First-principles data

[ωB97X-D3(BJ)] gaseous SnCl2(CO)⁻, doublet, in loosely held pieces, anion of: carbonyldichlorotin: Hirshfeld charge of the tin atom = -0.13 e, Hirshfeld (stockholder) charge of each Cl atom = -0.40 e, Hirshfeld spin population on the Sn atom = 0.88, per-atom Cl Hirshfeld spin population = 0.06
[ωB97X-D3(BJ)] gaseous SnMe(OH)⁻, doublet, anion of: hydroxo(methyl)tin: Hirshfeld charge of the tin atom = -0.27 e, Hirshfeld charge of the methyl ligand = -0.35 e, charge on the hydroxy group from Hirshfeld population analysis = -0.38 e, Hirshfeld spin population on the Sn atom = 0.87, Hirshfeld spin population on the methyl ligand = 0.07, Hirshfeld spin population of the OH ligand = 0.06
[ωB97X-D3(BJ)] gaseous Sn(iPr)(NMe2)2⁻, singlet, anion of: bis(dimethylamido)(isopropyl)tin: Hirshfeld charge of the tin atom = 0.14 e, Hirshfeld charge q(iPr) = -0.33 e, minimum Hirshfeld charge of any NMe2 ligand = -0.41 e, highest charge on one dimethylamino ligand from Hirshfeld population analysis = -0.40 e
[ωB97X-D3(BJ)] gaseous SnMe2F2⁻, doublet, anion of: difluorodimethyltin: Hirshfeld charge of the tin atom = 0.31 e, Hirshfeld charge q(CH3) of each methyl ligand = -0.22 e, Hirshfeld (stockholder) charge of each F atom = -0.43 e, Hirshfeld spin population on the Sn atom = 0.66, Hirshfeld spin population per CH3 ligand = 0.08, per-atom F Hirshfeld spin population = 0.09
[ωB97X-D3(BJ)] gaseous SnF(dmamp)⁻, doublet, rearranged, anion of: (1-dimethylamino-2-methyl-2-propoxo)fluorotin: Hirshfeld charge of the tin atom = -0.09 e, Hirshfeld charge of the fluorine atom = -0.39 e, Hirshfeld spin population on the Sn atom = 0.86, Hirshfeld spin population on the F atom = 0.04
[ωB97X-D3(BJ)] gaseous SnCp2⁻, doublet, rearranged, anion of: bis(cyclopentadienyl)tin: Hirshfeld charge of the tin atom = 0.12 e, Hirshfeld spin population on the Sn atom = 0.79
[ωB97X-D3(BJ)] gaseous Sn(SH)4⁺, doublet, cation of: tetrakis(sulfanyl)tin: Hirshfeld charge of the tin atom = 0.51 e, least positive Hirshfeld charge on one sulfanyl ligand = 0.06 e, most positive Hirshfeld charge on one sulfanyl ligand = 0.19 e, Hirshfeld spin population on the Sn atom = 0.01, lowest Hirshfeld spin population on one sulfanyl ligand = 0.00, highest Hirshfeld spin population on one sulfanyl ligand = 0.50
[ωB97X-D3(BJ)] gaseous SnF2Cl2⁺, doublet, cation of: dichlorodifluorotin: Hirshfeld charge of the tin atom = 0.98 e, Hirshfeld (stockholder) charge of each F atom = -0.18 e, Hirshfeld (stockholder) charge of each Cl atom = 0.19 e, Hirshfeld spin population on the Sn atom = 0.01, per-atom F Hirshfeld spin population = 0.00, per-atom Cl Hirshfeld spin population = 0.50
[ωB97X-D3(BJ)] gaseous SnClBr3⁺, doublet, cation of: tribromochlorotin: Hirshfeld charge of the tin atom = 0.59 e, Hirshfeld charge of the chlorine atom = -0.02 e, minimum Hirshfeld atomic charge q(Br) = 0.07 e, maximum Hirshfeld partial charge among the Br atoms = 0.18 e, Hirshfeld spin population on the Sn atom = 0.01, Hirshfeld spin population on the Cl atom = 0.00
[ωB97X-D3(BJ)] gaseous SnCl4(PMe3), name: tetrachloro(trimethylphosphine)tin: Hirshfeld charge of the tin atom = 0.45 e, minimum Hirshfeld atomic charge q(Cl) = -0.22 e, maximum Hirshfeld partial charge among the Cl atoms = -0.21 e, Hirshfeld charge on the trimethylphosphine ligand = 0.41 e
[ωB97X-D3(BJ)] gaseous SnH2Br2⁻, doublet, anion of: dibromodihydridotin: Hirshfeld charge of the tin atom = 0.13 e, Hirshfeld (stockholder) charge of each H atom = -0.12 e, Hirshfeld (stockholder) charge of each Br atom = -0.44 e, Hirshfeld spin population on the Sn atom = 0.56, per-atom H Hirshfeld spin population = 0.05, per-atom Br Hirshfeld spin population = 0.17
[ωB97X-D3(BJ)] gaseous Sn(OH)3, name: trihydroxotin: Hirshfeld charge of the tin atom = 0.64 e, Hirshfeld charge per hydroxo ligand = -0.21 e, Hirshfeld spin population on the Sn atom = 0.60, spin population on each coordinated hydroxide from Hirshfeld analysis = 0.13
[ωB97X-D3(BJ)] gaseous SnMe3Et⁺, doublet, cation of: ethyltrimethyltin: Hirshfeld charge of the tin atom = 0.66 e, Hirshfeld charge q(CH3) of each methyl ligand = 0.00 e, q_Hirshfeld(Et) = 0.34 e, Hirshfeld spin population on the Sn atom = 0.17, Hirshfeld spin population per CH3 ligand = 0.03, ethyl ligand spin population from Hirshfeld analysis = 0.74
[ωB97X-D3(BJ)] gaseous SnCl2(NMe2)2, name: dichlorobis(dimethylamido)tin: Hirshfeld charge of the tin atom = 0.61 e, Hirshfeld (stockholder) charge of each Cl atom = -0.20 e, sum of Hirshfeld atomic charges within each NMe2 ligand = -0.10 e
[ωB97X-D3(BJ)] gaseous SnF3Cl⁺, doublet, cation of: chlorotrifluorotin: Hirshfeld charge of the tin atom = 1.08 e, Hirshfeld (stockholder) charge of each F atom = -0.18 e, Hirshfeld charge of the chlorine atom = 0.45 e, Hirshfeld spin population on the Sn atom = 0.02, per-atom F Hirshfeld spin population = 0.00, Hirshfeld spin population on the Cl atom = 0.97
[ωB97X-D3(BJ)] gaseous SnH3⁻, singlet, anion of: tin trihydride: Hirshfeld charge of the tin atom = -0.41 e, Hirshfeld (stockholder) charge of each H atom = -0.20 e